low-density amorphous InGaZnO4 (5.24 g/cm³), O atom (bonded to 1 In, 1 Ga and 2 Zn; 3.27 Å from the defect) at interstitial H (charge -1; as a hydroxyl; nearest metals Ga at 2.5 Å, In at 2.6 Å, In at 2.8 Å, In at 2.8 Å and In at 3.1 Å)
functional: HSE06 on r2SCAN geometries
remark: such values missed their lab check; a learned potential made the glass; metals trap two of the electrons, and in HSE06 such forms are almost never as stable as charge +1
oxygen-17 quadrupolar coupling C_Q: -2.33 MHz

a-SiO2 with 4.1 OH/nm², etch step (*O)3SiF + HF(g) → (*O)2SiF2 + *OH (HF breaking the Si-O back bond), at a site where one Si atom starts bonded to F at 1.58, O at 1.60, O at 1.61, O at 1.63 Å, 1.45 nm² cell
functional: HSE06-D3(BJ)//r2SCAN+rVV10
remark: not checked against measurements; one patch of a glass that a learned potential made; one site of one small amorphous model; the reference surface relaxed to a lower form; the surface is metastable, as it has a lower form
adsorption energy of the unreacted molecule (negative = exothermic): -0.40 eV
reaction energy referenced to the separated reactants: -1.30 eV